Formula	System	Functional	Remark	Result
restructured form of amorphous Al2O3 with F	recoil ejection of AlF from the surface, Al at z_top − 2.99 Å (z_top = highest atom), AlF kicked as one unit along the outward normal with its shared ligands, bonded to the surface via 4 Al-O, 1 Al-F and 1 F-Al, A = 1.11 nm², T = 0 K, 21.05 eV recoil, single trajectory, fragment = kicked atoms + ligands that went with them − any that came off	r2SCAN molecular dynamics	a learned potential made the glass	height gained by the departing fragment at t = 5.82 fs 0.54 angstrom; height gained by the departing fragment at t = 12.01 fs 1.07 angstrom; height gained by the departing fragment at t = 17.57 fs 1.51 angstrom; height gained by the departing fragment at t = 24.92 fs 2.02 angstrom; height gained by the departing fragment at t = 33.44 fs 2.53 angstrom; height gained by the departing fragment at t = 44.22 fs 3.06 angstrom
p(2×2)-reconstructed Si(100) slab (initially adsorbate-free, tilted dimers) with HCl added at an areal density of 6.8 nm⁻²	recoil ejection of Cl from the surface, kick along the outward normal to the Cl atom, which has 1 Cl-Si bond to the surface and is outermost, 1.18 nm² cell at 0 K, one trajectory after a recoil of 4.811 eV, the departing fragment being the kicked atoms with any ligands that hung on them, less any that have broken away	r2SCAN molecular dynamics	-	height gained by the departing fragment at t = 10.19 fs 0.51 angstrom; height gained by the departing fragment at t = 22.07 fs 1.04 angstrom; height gained by the departing fragment at t = 35.23 fs 1.52 angstrom; height gained by the departing fragment at t = 57.23 fs 2.03 angstrom; height gained by the departing fragment at t = 116.63 fs 2.51 angstrom; height gained by the departing fragment at t = 233.23 fs 3.01 angstrom
initially bare amorphous HfO2, then modified (O replaced by 2 F: 10.0 per nm²)	recoil ejection of HfF from the surface, kick along the outward normal to the group HfF as a whole with ligands that it shared with its neighbours, which has 3 Hf-O, 2 Hf-F and 1 F-Hf bonds to the surface and whose Hf lies 3.39 Å below the highest atom, 1.19 nm² cell at 0 K, one trajectory after a recoil of 18.36 eV, the departing fragment being the kicked atoms with any ligands that hung on them, less any that have broken away	r2SCAN molecular dynamics	may be off, as the trajectory didn't conserve energy well; a learned potential made the glass	height gained by the departing fragment at t = 330.32 fs 6.50 angstrom; height gained by the departing fragment at t = 363.22 fs 7.00 angstrom
Si0.5Ge0.5(100), mixed dimers with OH on Si and H on Ge, on alternate sides of the dimer row	recoil ejection of GeH from the surface, kick along the outward normal to the group GeH as a whole, which has 2 Ge-Ge and 1 Ge-Si bonds to the surface and whose Ge lies 2.09 Å below the highest atom, 1.22 nm² cell at 0 K, one trajectory after a recoil of 8.068 eV, the departing fragment being the kicked atoms with any ligands that hung on them, less any that have broken away	r2SCAN molecular dynamics	-	height gained by the departing fragment at t = 138.87 fs 3.50 angstrom; height gained by the departing fragment at t = 173.37 fs 4.02 angstrom
clean Cu(111) surface after addition of 13.7 H/nm²	recoil ejection of CuH from the surface, collective kick of the CuH unit (shared ligands in) along the surface normal, outward, 9 Cu–Cu, 2 Cu–H and 2 H–Cu bonds to the surface, Cu at −0.79 Å relative to the highest atom, 0.66 nm² cell, 0 K, one 5.716 eV trajectory, departing species = kicked atoms with ligands that went along, minus any shed	r2SCAN molecular dynamics	-	height gained by the departing fragment at t = 13.95 fs 0.57 angstrom; height gained by the departing fragment at t = 26.97 fs 1.07 angstrom; height gained by the departing fragment at t = 40.17 fs 1.55 angstrom; height gained by the departing fragment at t = 55.57 fs 2.04 angstrom; height gained by the departing fragment at t = 73.17 fs 2.51 angstrom; height gained by the departing fragment at t = 99.57 fs 3.03 angstrom
initially bare W(110), then modified (added O: 1.2 per nm²)	recoil ejection of WO from the surface, kick along the outward normal to the group WO as a whole with ligands that it shared with its neighbours, which has 10 W-W and 2 O-W bonds to the surface and whose W lies 1.16 Å below the highest atom, 0.85 nm² cell at 0 K, one trajectory after a recoil of 11.56 eV, the departing fragment being the kicked atoms with any ligands that hung on them, less any that have broken away	r2SCAN molecular dynamics	-	height gained by the departing fragment at t = 16.13 fs 0.52 angstrom; height gained by the departing fragment at t = 33.46 fs 1.03 angstrom; height gained by the departing fragment at t = 54.46 fs 1.55 angstrom; height gained by the departing fragment at t = 78.46 fs 2.05 angstrom; height gained by the departing fragment at t = 105.46 fs 2.55 angstrom; height gained by the departing fragment at t = 138.46 fs 3.00 angstrom
AlN(0001), with NH2 on three in four of the top Al atoms and NH3 on the rest	recoil ejection of Al(NH2) from the surface, kick along the outward normal to the group Al(NH2) as a whole, which has 3 Al-N bonds to the surface and whose Al lies 2.42 Å below the highest atom, 1.00 nm² cell at 0 K, one trajectory after a recoil of 13.92 eV, the departing fragment being the kicked atoms with any ligands that hung on them, less any that have broken away	r2SCAN molecular dynamics	may be off, as the trajectory didn't conserve energy well	height gained by the departing fragment at t = 372.81 fs 6.52 angstrom; height gained by the departing fragment at t = 416.59 fs 7.00 angstrom
α-quartz SiO2(0001) with 9.7 geminal silanols per nm², then modified (added HF: 0.7 per nm²)	recoil ejection of SiF(OH) from the surface, kick along the outward normal to the group SiF(OH) as a whole, which has 2 Si-O bonds to the surface and whose Si lies 3.17 Å below the highest atom, 1.44 nm² cell at 0 K, one trajectory after a recoil of 18.82 eV, the departing fragment being the kicked atoms with any ligands that hung on them, less any that have broken away	r2SCAN molecular dynamics	may be off, as the trajectory didn't conserve energy well	height gained by the departing fragment at t = 7.22 fs 0.53 angstrom; height gained by the departing fragment at t = 14.74 fs 1.01 angstrom; height gained by the departing fragment at t = 24.45 fs 1.50 angstrom; height gained by the departing fragment at t = 38.94 fs 2.00 angstrom; height gained by the departing fragment at t = 62.89 fs 2.51 angstrom; height gained by the departing fragment at t = 95.36 fs 3.01 angstrom